Relaxed structures from a DFT study of CH2CH2I adsorbed on Ru(0001) precovered with 5.9 Cl per nm²

They can include metastable forms and reference structures, such as a clean host or a free molecule. Learned potentials proposed many of the starting structures, and made any amorphous part.

A slab (C2Cl6H4IRu64), relaxed in rev-vdW-DF2 with the first 32 atoms held:
77
Lattice="10.8425 0 0 -5.4212 9.3898 0 0 0 22.5" pbc="T T F"
Ru 0 1.565 6
Ru 2.711 1.565 6
Ru 5.421 1.565 6
Ru 8.132 1.565 6
Ru -1.355 3.912 6
Ru 1.355 3.912 6
Ru 4.066 3.912 6
Ru 6.777 3.912 6
Ru -2.711 6.26 6
Ru 0 6.26 6
Ru 2.711 6.26 6
Ru 5.421 6.26 6
Ru -4.066 8.607 6
Ru -1.355 8.607 6
Ru 1.355 8.607 6
Ru 4.066 8.607 6
Ru 1.355 0.783 8.138
Ru 4.066 0.783 8.138
Ru 6.777 0.783 8.138
Ru 9.487 0.783 8.138
Ru 0 3.13 8.138
Ru 2.711 3.13 8.138
Ru 5.421 3.13 8.138
Ru 8.132 3.13 8.138
Ru -1.355 5.477 8.138
Ru 1.355 5.477 8.138
Ru 4.066 5.477 8.138
Ru 6.777 5.477 8.138
Ru -2.711 7.825 8.138
Ru 0 7.825 8.138
Ru 2.711 7.825 8.138
Ru 5.421 7.825 8.138
Ru 0.025 1.556 10.28
Ru 2.708 1.552 10.28
Ru 5.42 1.556 10.28
Ru 8.13 1.558 10.253
Ru -1.358 3.925 10.26
Ru 1.36 3.903 10.26
Ru 4.069 3.898 10.267
Ru 6.778 3.915 10.258
Ru -2.707 6.264 10.275
Ru -0.003 6.259 10.279
Ru 2.705 6.262 10.272
Ru 5.433 6.264 10.271
Ru -4.057 8.615 10.281
Ru -1.359 8.6 10.275
Ru 1.354 8.599 10.275
Ru 4.074 8.604 10.264
Ru 4.071 0.761 12.335
Ru 6.789 0.778 12.333
Ru 9.476 0.801 12.298
Ru 2.709 3.143 12.316
Ru 8.129 3.104 12.292
Ru -0.022 3.165 12.311
Ru 5.443 3.154 12.321
Ru 6.769 5.431 12.326
Ru -1.345 5.458 12.33
Ru 1.372 5.465 12.311
Ru 4.059 5.463 12.288
Ru -0.002 7.838 12.325
Ru 2.745 7.826 12.325
Ru 5.387 7.846 12.331
Ru 1.351 0.795 12.392
Ru -2.731 7.822 12.353
Cl 8.348 1.624 14.307
Cl 2.666 4.547 14.291
Cl -0.063 9.312 14.286
Cl 6.066 4.304 14.387
Cl -0.646 4.438 14.394
Cl 4.021 7.656 14.385
C 1.112 0.962 14.553
H 0.094 0.626 14.791
H 1.159 2.045 14.766
I -3.039 7.549 14.998
H 3.115 0.709 15.414
C 2.095 0.314 15.475
H 1.759 0.262 16.522

A slab (C2Cl6H4IRu64), relaxed in rev-vdW-DF2 with the first 32 atoms held:
77
Lattice="10.8425 0 0 -5.4212 9.3898 0 0 0 22.5" pbc="T T F"
Ru 0 1.565 6
Ru 2.711 1.565 6
Ru 5.421 1.565 6
Ru 8.132 1.565 6
Ru -1.355 3.912 6
Ru 1.355 3.912 6
Ru 4.066 3.912 6
Ru 6.777 3.912 6
Ru -2.711 6.26 6
Ru 0 6.26 6
Ru 2.711 6.26 6
Ru 5.421 6.26 6
Ru -4.066 8.607 6
Ru -1.355 8.607 6
Ru 1.355 8.607 6
Ru 4.066 8.607 6
Ru 1.355 0.783 8.138
Ru 4.066 0.783 8.138
Ru 6.777 0.783 8.138
Ru 9.487 0.783 8.138
Ru 0 3.13 8.138
Ru 2.711 3.13 8.138
Ru 5.421 3.13 8.138
Ru 8.132 3.13 8.138
Ru -1.355 5.477 8.138
Ru 1.355 5.477 8.138
Ru 4.066 5.477 8.138
Ru 6.777 5.477 8.138
Ru -2.711 7.825 8.138
Ru 0 7.825 8.138
Ru 2.711 7.825 8.138
Ru 5.421 7.825 8.138
Ru 0.02 1.553 10.279
Ru 2.702 1.56 10.276
Ru 5.439 1.569 10.271
Ru 8.142 1.568 10.272
Ru -1.367 3.906 10.278
Ru 1.365 3.909 10.263
Ru 4.066 3.911 10.261
Ru 6.786 3.909 10.276
Ru -2.707 6.26 10.272
Ru 0.004 6.26 10.271
Ru 2.71 6.259 10.261
Ru 5.429 6.26 10.261
Ru -4.054 8.615 10.283
Ru -1.358 8.595 10.272
Ru 1.359 8.603 10.263
Ru 4.076 8.61 10.263
Ru 4.073 0.753 12.3
Ru 6.782 0.769 12.316
Ru 9.483 0.796 12.311
Ru 0.025 3.149 12.302
Ru 2.742 3.137 12.328
Ru 5.383 3.144 12.318
Ru -1.327 5.488 12.317
Ru 1.344 5.468 12.313
Ru 4.063 5.498 12.308
Ru 6.788 5.453 12.31
Ru 0.012 7.845 12.318
Ru 2.729 7.807 12.308
Ru 5.408 7.83 12.312
Ru 1.357 0.796 12.391
Ru 8.102 3.118 12.401
Ru -2.721 7.825 12.363
Cl 0.095 4.735 14.279
Cl 4.01 7.088 14.273
Cl 0.077 9.295 14.279
Cl 8.674 1.53 14.416
Cl 4.01 3.231 14.39
Cl 7.313 4.519 14.441
C 1.177 0.983 14.551
H 0.204 0.545 14.811
H 1.109 2.064 14.775
I -2.957 7.662 15.048
H 3.241 0.831 15.306
C 2.239 0.416 15.445
H 1.968 0.433 16.513

A slab (C2Cl6H4IRu64), relaxed in rev-vdW-DF2 with the first 32 atoms held:
77
Lattice="10.8425 0 0 -5.4212 9.3898 0 0 0 22.5" pbc="T T F"
Ru 0 1.565 6
Ru 2.711 1.565 6
Ru 5.421 1.565 6
Ru 8.132 1.565 6
Ru -1.355 3.912 6
Ru 1.355 3.912 6
Ru 4.066 3.912 6
Ru 6.777 3.912 6
Ru -2.711 6.26 6
Ru 0 6.26 6
Ru 2.711 6.26 6
Ru 5.421 6.26 6
Ru -4.066 8.607 6
Ru -1.355 8.607 6
Ru 1.355 8.607 6
Ru 4.066 8.607 6
Ru 1.355 0.783 8.138
Ru 4.066 0.783 8.138
Ru 6.777 0.783 8.138
Ru 9.487 0.783 8.138
Ru 0 3.13 8.138
Ru 2.711 3.13 8.138
Ru 5.421 3.13 8.138
Ru 8.132 3.13 8.138
Ru -1.355 5.477 8.138
Ru 1.355 5.477 8.138
Ru 4.066 5.477 8.138
Ru 6.777 5.477 8.138
Ru -2.711 7.825 8.138
Ru 0 7.825 8.138
Ru 2.711 7.825 8.138
Ru 5.421 7.825 8.138
Ru 0.021 1.551 10.28
Ru 2.702 1.563 10.279
Ru 5.422 1.569 10.269
Ru 8.138 1.561 10.259
Ru -1.362 3.917 10.264
Ru 1.374 3.906 10.271
Ru 4.062 3.902 10.277
Ru 6.78 3.912 10.264
Ru -2.707 6.261 10.27
Ru 0.002 6.262 10.269
Ru 2.708 6.258 10.269
Ru 5.433 6.26 10.267
Ru -4.057 8.618 10.287
Ru -1.359 8.602 10.274
Ru 1.359 8.603 10.261
Ru 4.071 8.607 10.267
Ru 4.071 0.769 12.319
Ru 6.768 0.769 12.301
Ru 9.467 0.806 12.318
Ru 8.136 3.088 12.317
Ru 0.015 3.15 12.294
Ru 5.454 3.16 12.325
Ru 6.781 5.436 12.321
Ru -1.335 5.472 12.316
Ru 1.324 5.478 12.317
Ru 4.06 5.492 12.304
Ru -2.717 7.811 12.348
Ru 0.01 7.85 12.317
Ru 2.727 7.812 12.318
Ru 5.401 7.828 12.316
Ru 1.336 0.761 12.397
Ru 2.729 3.128 12.364
Cl -0.033 4.805 14.269
Cl 3.979 7.131 14.284
Cl 0.057 9.388 14.267
Cl 8.744 1.869 14.382
Cl 6.204 4.298 14.378
C 1.006 0.707 14.548
Cl 2.993 3.359 14.66
H 0.067 0.179 14.767
H 0.854 1.771 14.797
I -2.894 7.476 14.997
H 3.054 0.709 15.345
C 2.087 0.209 15.454
H 1.792 0.157 16.513

A slab (C2Cl6H4IRu64), relaxed in rev-vdW-DF2 with the first 32 atoms held:
77
Lattice="10.8425 0 0 -5.4212 9.3898 0 0 0 22.5" pbc="T T F"
Ru 0 1.565 6
Ru 2.711 1.565 6
Ru 5.421 1.565 6
Ru 8.132 1.565 6
Ru -1.355 3.912 6
Ru 1.355 3.912 6
Ru 4.066 3.912 6
Ru 6.777 3.912 6
Ru -2.711 6.26 6
Ru 0 6.26 6
Ru 2.711 6.26 6
Ru 5.421 6.26 6
Ru -4.066 8.607 6
Ru -1.355 8.607 6
Ru 1.355 8.607 6
Ru 4.066 8.607 6
Ru 1.355 0.783 8.138
Ru 4.066 0.783 8.138
Ru 6.777 0.783 8.138
Ru 9.487 0.783 8.138
Ru 0 3.13 8.138
Ru 2.711 3.13 8.138
Ru 5.421 3.13 8.138
Ru 8.132 3.13 8.138
Ru -1.355 5.477 8.138
Ru 1.355 5.477 8.138
Ru 4.066 5.477 8.138
Ru 6.777 5.477 8.138
Ru -2.711 7.825 8.138
Ru 0 7.825 8.138
Ru 2.711 7.825 8.138
Ru 5.421 7.825 8.138
Ru 0.018 1.553 10.278
Ru 2.708 1.555 10.275
Ru 5.424 1.559 10.276
Ru 8.136 1.56 10.269
Ru -1.356 3.904 10.258
Ru 1.361 3.908 10.261
Ru 4.074 3.916 10.264
Ru 6.782 3.91 10.257
Ru -2.711 6.26 10.268
Ru 0.007 6.258 10.267
Ru 2.719 6.262 10.265
Ru 5.428 6.251 10.273
Ru -4.059 8.618 10.273
Ru -1.35 8.604 10.275
Ru 1.359 8.603 10.27
Ru 4.072 8.613 10.267
Ru 4.065 0.73 12.342
Ru 6.82 0.784 12.321
Ru 9.47 0.786 12.325
Ru 2.75 3.13 12.313
Ru 5.389 3.135 12.32
Ru 8.111 3.149 12.311
Ru -0.005 3.15 12.299
Ru 6.785 5.421 12.337
Ru -1.333 5.478 12.298
Ru 1.356 5.467 12.315
Ru 4.053 5.499 12.325
Ru -2.727 7.832 12.332
Ru -0.008 7.842 12.324
Ru 2.72 7.793 12.32
Ru 5.448 7.856 12.323
Ru 1.333 0.831 12.391
Cl -0.027 4.666 14.272
Cl 8.204 0.657 14.394
Cl 4.041 2.924 14.377
Cl 7.39 4.176 14.391
Cl 3.152 6.46 14.375
Cl -0.485 8.883 14.418
C 1.029 1.216 14.53
H -0.047 1.305 14.727
H 1.49 2.197 14.733
I -4.063 7.532 14.703
C 1.643 0.241 15.468
H 2.734 0.283 15.545
H 1.168 0.174 16.458
